Simulation summary

- P42/mnm RuIn3(001) on R-3c Al2O3(01-12): r2SCAN+rVV10 work of separation 0.937 J/m², shortest distance across 2.19 Å, interface dipole -0.0149 eV
- I-42d AgInSe2(101) on Fm-3m K2O(110): r2SCAN+rVV10 work of separation 1.00 J/m², shortest distance across 1.86 Å, interface dipole 2.91 eV
- P63/mmc MoS2(0001) on I41/a SrMoO4(001), fit 2: r2SCAN+rVV10 work of separation 0.298 J/m², shortest distance across 2.99 Å, interface dipole -0.0136 eV
- HfSi₂(010) on top of Pt₂Si₃(101̄0): r2SCAN+rVV10 work of separation 2.74 J/m², shortest distance across 2.39 Å, contact potential -0.777 eV
- I4/mmm Bi2O2Se(101) on Fm-3m CeO2(111): r2SCAN+rVV10 work of separation 0.442 J/m², shortest distance across 2.37 Å, interface dipole -0.155 eV
- Pt(100) on top of CuMnAs(001): r2SCAN+rVV10 work of separation 4.93 J/m², shortest distance across 2.64 Å, contact potential 1.21 eV
- In(101) on ZrO2(101) (tetragonal zirconia structure): r2SCAN+rVV10 (remark: this method failed a lab check: a work of adhesion's change between two substrates) work of separation 0.530 J/m², work of adhesion (at most twice the metal's surface energy) 0.527 J/m², contact angle 88.8 degrees
- NbP(103) on top of Sb₂S₃(101): r2SCAN+rVV10 (remark: this method failed a lab check: work of separation) work of separation 0.721 J/m²
- Cu₂S(102) on top of hexagonal CdS(101̄0): r2SCAN+rVV10 work of separation 0.725 J/m², shortest distance across 2.28 Å, interface dipole -0.0606 eV
- Ag(111) on top of K(111): r2SCAN+rVV10 work of separation 0.969 J/m², shortest distance across 3.01 Å, contact potential 2.33 eV
- HfSiS(001) on top of BaCu₄S₃(021): r2SCAN+rVV10 (remark: this method failed a lab check: work of separation) work of separation 0.643 J/m²
- Ta₂N(112̄1̄) on top of LiPd(0001): r2SCAN+rVV10 work of separation 3.54 J/m², shortest distance across 2.54 Å, contact potential -0.865 eV
- Ge(100) on top of SrHfO₃(010): r2SCAN+rVV10 work of separation 1.16 J/m², shortest distance across 1.97 Å, interface dipole 3.59 eV
- Pm-3m YMg(110) on P63/mmc Mg(0001): r2SCAN+rVV10 work of separation 1.63 J/m², shortest distance across 2.91 Å, contact potential -0.0978 eV
- WN(0001) on top of Cu(111), fit 3: r2SCAN+rVV10 work of separation 4.77 J/m², shortest distance across 2.48 Å, contact potential 0.307 eV
- PbS(110) on top of CdTe(110), fit 2: r2SCAN+rVV10 work of separation 0.355 J/m², shortest distance across 2.54 Å, interface dipole -0.480 eV
- P63/mmc WSe2(0001) on F-43m AlP(110): r2SCAN+rVV10 work of separation 0.254 J/m², shortest distance across 3.38 Å, interface dipole -0.0754 eV
- HfC(100) on top of Rh(111), fit 2: r2SCAN+rVV10 work of separation 3.67 J/m², shortest distance across 2.07 Å, contact potential -0.928 eV
- Ag(111) on top of CsS(011): r2SCAN+rVV10 (remark: this method failed a lab check: work of separation) work of separation 0.400 J/m²
- Ru(0001) on La2O3(0001) (A-type sesquioxide structure): r2SCAN+rVV10 (remark: this method failed a lab check: a work of adhesion's change between two substrates) work of separation 1.36 J/m², work of adhesion (at most twice the metal's surface energy) 1.36 J/m², contact angle 126 degrees
- P-6m2 MoP(10-11) on Fm-3m Cu(110), fit 4: r2SCAN+rVV10 work of separation 3.10 J/m², shortest distance across 2.27 Å, contact potential -0.295 eV
- Ni(111) on top of hexagonal Co(0001): r2SCAN+rVV10 work of separation 5.03 J/m², shortest distance across 2.46 Å, contact potential -0.135 eV
- Ac(111) on top of Mg(101̄0): r2SCAN+rVV10 work of separation 1.41 J/m², shortest distance across 3.32 Å, contact potential -0.517 eV
- WS₂(0001) on top of cubic ZnS(110): r2SCAN+rVV10 work of separation 0.260 J/m², shortest distance across 3.38 Å, interface dipole -0.0654 eV
- Ni₃N(101̄1) on top of Hf₃Al₃C₅(0001): r2SCAN+rVV10 work of separation 4.33 J/m², shortest distance across 2.04 Å, contact potential 1.33 eV
- Dy(101̄1) on top of c-BN(110): r2SCAN+rVV10 (remark: this method failed a lab check: work of separation) work of separation 2.18 J/m²
- AuZn(110) on top of rhombohedral BaTiO₃(112̄0): r2SCAN+rVV10 (remark: this method failed a lab check: work of separation) work of separation 1.17 J/m²
- rhombohedral Al₂O₃(011̄2) on top of RbBr(110): r2SCAN+rVV10 work of separation 0.462 J/m², shortest distance across 2.61 Å, interface dipole 1.10 eV
- CdZnTe₂(112) [zincblende (110)] on top of ZnTe(110): r2SCAN+rVV10 work of separation 0.839 J/m², shortest distance across 2.62 Å, interface dipole -0.0132 eV
- Nb₅B₆(010) on top of NbB(111), fit 3: r2SCAN+rVV10 work of separation 4.29 J/m², shortest distance across 2.23 Å, contact potential -0.100 eV
- I4/mmm RbAgO(110) on F-43m BeSe(100): r2SCAN+rVV10 work of separation 1.17 J/m², shortest distance across 1.54 Å, interface dipole -4.53 eV
- Ag(111) on NaF(110) (rock salt structure): r2SCAN+rVV10 (remark: this method failed a lab check: a work of adhesion's change between two substrates) work of separation 0.530 J/m², work of adhesion (at most twice the metal's surface energy) 0.528 J/m², contact angle 125 degrees